According to PET-MAD-S 1.6 (machine-learned potential), orthorhombic AgKF2 in Pmma, No. 51 (remark: doubtful: the cell and its end members may not have kept one structure) has an enthalpy of mixing ΔH_mix from the P63/mmc end members AgF and KF of 48.42 meV/atom.
At the optB88-vdW level, K3Ag5F8 in Amm2 (remark: doubtful: it includes the strain energy of another functional's geometry) shows an enthalpy of mixing ΔH_mix from the P63/mmc end members AgF and KF of 18.94 meV/atom.